Simulation summary

Li2ZnSi (space group P63/mmc) by r2SCAN+rVV10 -> formation energy -0.31 eV per atom
Ba3Ni4P4H2 (space group I4/mmm) by DFT-r2SCAN -> formation energy -0.69 eV per atom
LiAuI4 (space group P21/c) by r2SCAN+D4 -> formation energy -0.51 eV per atom
NaBeAlN2 (space group P2/m) by DFT-r2SCAN -> formation energy -1.07 eV per atom